Computed values

LAK ΔSCF on r2SCAN geometries gives an O atom (neighbours Ga at 1.93 Å (which has 5 O), In at 2.09 Å (5 O), In at 2.11 Å (6 O), In at 2.16 Å (6 O); 3.86 Å from the defect) at interstitial H (charge -1; as H on metal; nearest metals In at 1.9 Å, Zn at 1.9 Å, In at 2.3 Å, Ga at 3.1 Å and In at 3.3 Å) in a-InGaZnO4 (low density, 4.75 g/cc) (remark: not checked against measurements; a learned potential made the glass; usually not the lowest form at this charge; includes a lasting rearrangement of the glass; without the cell's charged background, about 0.2 eV higher per unit of positive charge) an O 1s core-level shift (CLS) from the mean O binding energy in the pristine film of -0.74 eV.